Simulation summary

| crystal | space group | system | functional | longest Ge–X distance (X = first-shell neighbor) [angstrom] | out-of-plane strain ε⊥ for the (001) orientation [%] |
|---|---|---|---|---|---|
| C54 TiGe2 | - | biaxial ε∥ = +1%, (001) plane | DFT-r2SCAN | 2.954 | -0.363 |
| orthorhombic Cu2GeSe3 | Imm2 | +0.5% biaxial strain in the (001) plane | DFT-r2SCAN | 2.508 | -0.626 |